Calculated properties

crystal, symmetry, case, method, result
Pb2RuCaO6, R3, "R3 ordering, 71% unlike pairs", HSE06, net magnetic moment μ 0.2 μ_B/atom
Pd9Mn2Zr, P4/mmm, +2.4% [100] uniaxial strain, r2SCAN, net magnetic moment μ 0.8 μ_B/atom
murdochite-type MnMg6O8, -, +1% [001] uniaxial strain, r2SCAN, maximum site-projected spin moment 2.663 Bohr magnetons
Cr3Pd7, C2/m, spins alternating (010) planes, r2SCAN, net magnetic moment μ 0.0 μ_B/atom
GaScRbF7, Amm2, -, r2SCAN, lattice parameter a 3.978 Å; length of lattice vector b 6.359 Å; cell length c 10.65 Å; theoretical density 4.107 g/cc; avg. NN distance rNN 2.078 Å
PbAgLiSe2, P2/c, -, PBEsol, mean atomic volume 24 Å³ per atom
W5Nb4, I4/mmm, "+3.6% [110] uniaxial strain, lateral dimensions fixed", r2SCAN, "near-Fermi-level density of states (DOS, window half-width ≈ 0.2 eV) 0.596 states/eV per atom; strain energy 21.87 meV/atom; σ (uniaxial, tension positive) 11.32 GPa"
Ni2PtCoSi5, Imm2, -, r2SCAN, longest Pt–neighbour distance in the first coordination sphere 2.803 Å